First-principles data

compound  space group  system  theory  result  experiment
CsLuO₂  #11  (001) surface  DD-RSH-CAM, with the vacuum from r2SCAN+rVV10  ionization energy (IE) calculated with the DD-RSH-CAM hybrid functional 2.99 eV; electron affinity (EA) from the DD-RSH-CAM hybrid functional -1.64 eV  -
LuBi3O6  R-3  -  r2SCAN meta-GGA  magnetic moment 0.00 μ_B/atom  -
Cd₂GeO₄  #63  (010) surface  r2SCAN meta-GGA  ionization potential (semilocal DFT) 7.72 eV; semilocal electron affinity χ = E_vac − EC 6.20 eV  -
Na₇O₂Br₃  #139  -  r2SCAN meta-GGA  mass density 2.97 g/cm3; energy relative to the most stable decomposition products 1 meV atom⁻¹; cohesion energy 3.04 eV atom⁻¹  -
CsTl₂F₃  #11  (101̄) surface  r2SCAN+rVV10  γ_surf 0.23 J/m^2  -
Σ5(210) copper bicrystal with two boron atoms at the interface  -  -  Ours   (PBE)  EGB -0.500 J/m^2; E_seg -1.27 eV per solute; grain boundary expansion 0.556 Å  -
Sm₂O₃  #167  -  r2SCAN meta-GGA  formation energy per atom -3.68 eV atom⁻¹  Sm2O3 (phase not stated): formation enthalpy = -1830 kJ/mol, or -3.79 eV/atom
Sr3Pd2As3  Cmcm  (001) surface  r2SCAN meta-GGA  γ_surf 0.70 J/m^2  -
Li₂Ca₄O₅  #164  -  r2SCAN meta-GGA  mass density 3.13 g/cm3; energy relative to the most stable decomposition products 9 meV atom⁻¹; cohesion energy 5.21 eV atom⁻¹  -
RbSiF₅  #62  -  r2SCAN meta-GGA  magnetic moment 0.00 μ_B/atom  -
AcGaSi  #187  (112̄0) surface  r2SCAN meta-GGA  E_vac − EF 3.51 eV  -
Na₂ThTe₃  #15  -  HSE06 hybrid DFT  theoretical Eg (direct) 1.99 eV  -
LuAgTe2  P2/m  -  HSE06 hybrid DFT  theoretical band gap 1.47 eV  -
LaAgSi  #189  -  r2SCAN meta-GGA  formation energy per atom -0.56 eV atom⁻¹  -
RhZnGe  #62  -  r2SCAN meta-GGA  volume per atom 14.8 Å^3/atom  -
Na₃FeO₄  #42  -  r2SCAN+U  mass density 3.14 g/cm3  -